DFT results

PBE0-D3(BJ) on r2SCAN+rVV10 geometries predicts that the reaction Si-H + H2S → Si-SH + H2 of one molecule with one Si-H bond in hydrogenated amorphous silicon carbide (SiC:H) with 42% H (modelled as Si40C44H60) (lowest found in a search over such bonds) (remark: barely checked against measurements; the glass is a bond-switching model; probably about 0.2 eV too low, to judge by coupled cluster on molecules) has a transition-state energy relative to the gas-phase molecule and pristine glass of 1.41 eV.